compound  case  method  remark  Hf 4f7/2 core-level binding energy (CLBE, from the surface's pre-adsorption vacuum level, aligned to one measured peak) [eV]
hydroxylated m-HfO<sub>2</sub>(-111) with terminal and bridging OH coverages of 2.3 and 2.3 nm⁻²  surface Hf atom (bonded to 6 O, and to N of the adsorbate; 1.9 Å below the adsorbate-free surface's top heavy atom) beside intact adsorbed aniline, at a coverage of 0.76/nm²  PBEsol ΔSCF on r²SCAN+rVV10 geometries  its lab check passed, but had no case like this; its calibration, in a metal, may not carry over; less sure for a transition metal in a compound  20.69